Simulation summary

beta-strontium imide, Y at the Sr position, in the growth that favours it most by r2SCAN with HSE06 band edges (remark: further charges may be stable) -> ΔEf(q = +1) with the Fermi energy at the VBM -0.90 eV
NdEr3S6 (P21/m), F on S's site, site 2e at 0.48 0.25 0.11, in the growth that favours it most by r2SCAN with HSE06 band edges (remark: further charges may be stable) -> ΔEf(q = +1) with the Fermi energy at the VBM -1.27 eV, ΔEf(q = 0) with the Fermi energy at the VBM 0.49 eV
Mo2O11P2 (No. 62), H interstitial defect, in the growth that favours it most by r2SCAN with HSE06 band edges -> ΔEf(q = +1) with the Fermi energy at the VBM -2.21 eV, ΔEf(q = 0) with the Fermi energy at the VBM 1.05 eV
TaSnO3 (No. 5), Sn-site vacancy, site 2a at 0 0.33 0, in the growth that favours it most by r2SCAN with HSE06 band edges (remark: further charges may be stable; From another starting structure this defect rearranged the whole cell, so a lower form exists, its energies are upper limits, and its levels may be wrong) -> ΔEf(q = +2) with the Fermi energy at the VBM 0.80 eV, ΔEf(q = +1) with the Fermi energy at the VBM 0.86 eV, ΔEf(q = 0) with the Fermi energy at the VBM 0.92 eV
aluminum nitride (AlN) (No. 225), N self-interstitial, in the growth that favours it most by r2SCAN with HSE06 band edges -> ΔEf(q = +2) with the Fermi energy at the VBM 5.37 eV, ΔEf(q = +1) with the Fermi energy at the VBM 5.56 eV, ΔEf(q = 0) with the Fermi energy at the VBM 6.71 eV, ΔEf(q = -1) with the Fermi energy at the VBM 8.95 eV, ΔEf(q = -3) with the Fermi energy at the VBM 21.70 eV
stannite copper zinc germanium selenide, antisite Zn on the Cu sublattice, in the growth that favours it most by r2SCAN with HSE06 band edges -> ΔEf(q = +1) with the Fermi energy at the VBM -0.07 eV, ΔEf(q = 0) with the Fermi energy at the VBM 0.73 eV
coesite (SiO2) (C2/c), Al on Si's site, site 8f at 0.22 0.41 0.46, in the growth that favours it most by r2SCAN with HSE06 band edges (remark: further charges may be stable) -> ΔEf(q = +2) with the Fermi energy at the VBM 2.32 eV, ΔEf(q = 0) with the Fermi energy at the VBM 1.78 eV, ΔEf(q = -1) with the Fermi energy at the VBM 4.12 eV
alpha-zinc pyrovanadate, vanadium-site vacancy, in the growth that favours it most by r2SCAN with HSE06 band edges (remark: further charges may be stable) -> ΔEf(q = +1) with the Fermi energy at the VBM 4.39 eV, ΔEf(q = 0) with the Fermi energy at the VBM 5.65 eV, ΔEf(q = -1) with the Fermi energy at the VBM 7.58 eV, ΔEf(q = -2) with the Fermi energy at the VBM 10.35 eV, ΔEf(q = -3) with the Fermi energy at the VBM 13.48 eV, ΔEf(q = -4) with the Fermi energy at the VBM 17.46 eV
argyrodite Ag8GeS6, S-site vacancy, site 4a at 0.12 0.27 -0.01, in the growth that favours it most by r2SCAN with HSE06 band edges (remark: further charges may be stable) -> ΔEf(q = +2) with the Fermi energy at the VBM -0.05 eV, ΔEf(q = 0) with the Fermi energy at the VBM 0.53 eV
AcSF (No. 129), H interstitial defect, in the growth that favours it most by r2SCAN with HSE06 band edges -> ΔEf(q = +1) with the Fermi energy at the VBM -0.33 eV, ΔEf(q = -1) with the Fermi energy at the VBM 4.88 eV
rutile zinc fluoride, Al at the Zn position, in the growth that favours it most by r2SCAN with HSE06 band edges -> ΔEf(q = +1) with the Fermi energy at the VBM -4.37 eV, ΔEf(q = 0) with the Fermi energy at the VBM 1.68 eV
Tl2SiS3 (No. 2), Si-site vacancy, in the growth that favours it most by r2SCAN+rVV10 with HSE06 band edges -> ΔEf(q = +2) with the Fermi energy at the VBM 0.13 eV, ΔEf(q = +1) with the Fermi energy at the VBM 0.43 eV, ΔEf(q = 0) with the Fermi energy at the VBM 0.76 eV, ΔEf(q = -1) with the Fermi energy at the VBM 2.53 eV, ΔEf(q = -2) with the Fermi energy at the VBM 3.41 eV, ΔEf(q = -4) with the Fermi energy at the VBM 6.71 eV
Ag5YSr2S6 (No. 12), Nd at the Y position, in the growth that favours it most by r2SCAN with HSE06 band edges -> ΔEf(q = 0) with the Fermi energy at the VBM -0.08 eV
bismuth diselenide (BiSe2) (No. 12), As at the Se position, site 4i at 0.42 0 0.04, in the growth that favours it most by r2SCAN+rVV10 with HSE06 band edges (remark: further charges may be stable) -> ΔEf(q = +1) with the Fermi energy at the VBM 0.56 eV, ΔEf(q = -1) with the Fermi energy at the VBM 1.54 eV
β-LiAsSe2, antisite Li on the As sublattice, in the growth that favours it most by r2SCAN with HSE06 band edges (remark: further charges may be stable) -> ΔEf(q = +2) with the Fermi energy at the VBM 0.35 eV, ΔEf(q = 0) with the Fermi energy at the VBM 0.90 eV, ΔEf(q = -2) with the Fermi energy at the VBM 2.64 eV
silver metasilicate (Ag2SiO3) (No. 19), F at the O position, site 4a at 0.1 0.94 0.96, in equilibrium with the phases into which the crystal would decompose by r2SCAN with HSE06 band edges (remark: further charges may be stable) -> ΔEf(q = +1) with the Fermi energy at the VBM -0.03 eV, ΔEf(q = 0) with the Fermi energy at the VBM 1.90 eV
ordered CdGeAs1.5P0.5 (No. 5), Co at the Ge position, in the growth that favours it most by r2SCAN+rVV10 with HSE06 band edges -> ΔEf(q = +1) with the Fermi energy at the VBM 2.18 eV, ΔEf(q = -1) with the Fermi energy at the VBM 2.89 eV, ΔEf(q = -2) with the Fermi energy at the VBM 3.49 eV, ΔEf(q = -3) with the Fermi energy at the VBM 5.21 eV
ordered SrSe0.75S0.25 (No. 123), Cr at the Sr position, site 2h at 0.5 0.5 0.25, in the growth that favours it most by r2SCAN+rVV10 with HSE06 band edges -> ΔEf(q = +2) with the Fermi energy at the VBM 0.58 eV, ΔEf(q = +1) with the Fermi energy at the VBM 0.09 eV, ΔEf(q = 0) with the Fermi energy at the VBM 1.43 eV, ΔEf(q = -1) with the Fermi energy at the VBM 3.79 eV
CuLi2NaBr4 (No. 121), Mg at the Li position, in equilibrium with the phases into which the crystal would decompose by r2SCAN+rVV10 with HSE06 band edges -> ΔEf(q = +1) with the Fermi energy at the VBM -0.06 eV, ΔEf(q = 0) with the Fermi energy at the VBM 3.06 eV, ΔEf(q = -1) with the Fermi energy at the VBM 6.19 eV
SnZnSbAs (No. 9), Pr at the Zn position, in the growth that favours it most by r2SCAN+rVV10 with HSE06 band edges -> ΔEf(q = +1) with the Fermi energy at the VBM 2.16 eV, ΔEf(q = 0) with the Fermi energy at the VBM 2.67 eV, ΔEf(q = -1) with the Fermi energy at the VBM 3.58 eV
HgCd3Te4 (I-42m), Te on Cd's site, site 2b at 0 0 0.5, in the growth that favours it most by r2SCAN+rVV10 with HSE06 band edges -> ΔEf(q = +2) with the Fermi energy at the VBM 0.81 eV, ΔEf(q = +1) with the Fermi energy at the VBM 0.99 eV, ΔEf(q = 0) with the Fermi energy at the VBM 1.40 eV, ΔEf(q = -1) with the Fermi energy at the VBM 2.52 eV, ΔEf(q = -2) with the Fermi energy at the VBM 3.35 eV
LiAlGe (F-43m), Pr on Li's site, in the growth that favours it most by r2SCAN with HSE06 band edges (remark: further charges may be stable) -> ΔEf(q = +2) with the Fermi energy at the VBM 2.78 eV, ΔEf(q = +1) with the Fermi energy at the VBM 2.81 eV, ΔEf(q = 0) with the Fermi energy at the VBM 3.12 eV
Cu4SnP10 (R3m), Cu vacancy, site 9b at 0.16 0.84 0.21, in the growth that favours it most by r2SCAN with HSE06 band edges -> ΔEf(q = 0) with the Fermi energy at the VBM 1.40 eV, ΔEf(q = -1) with the Fermi energy at the VBM 1.42 eV
BeZnGe2N4 (No. 82), Al at the Zn position, in equilibrium with the phases into which the crystal would decompose by r2SCAN with HSE06 band edges -> ΔEf(q = +1) with the Fermi energy at the VBM -1.92 eV, ΔEf(q = 0) with the Fermi energy at the VBM 1.87 eV